Q: What does r2SCAN+rVV10 give for a gain peak (mostly the O-H stretch of OH bonded to Hf) in the infrared difference spectrum (after less before, reacting groups only, field normal to the surface, 20 cm-1 line width) of the step Hf-O-H* + SiH3(NiPr2) → Hf-O-SiH3* + HNiPr2 (earlier: HfCl4 binds at O-H and loses Cl as HCl, then H2O replaces the grafted group's Cl with OH, releasing HCl (three times)) on α-cristobalite SiO2(101) with 4.9 single silanols per nm² (1.6 nm² cell) (remark: not checked against measurements; the product may have lower forms)?
A: The ΔIIR gained per cell (equal-height single line) is 5.4 km/mol.

Q: What does r2SCAN+rVV10 give for a gain peak (mostly the antisymmetric C-H stretch of CH3 bonded to Si) in the infrared difference spectrum (after less before, reacting groups only, field normal to the surface, 20 cm-1 line width) of the step N-H* + SiMe3(NMe2) → N-SiMe3* + HNMe2 on Si(100)-(2×1) with coadsorbed NH2 and H (one pair per dimer, all NH2 along one edge of the dimer row) (1.2 nm² cell) (remark: not checked against measurements; this method's intensities are noisy on Si and Ge, and weak ones by twofold or more; the product may have lower forms)?
A: The ΔIIR gained per cell (equal-height single line) is 12 km/mol.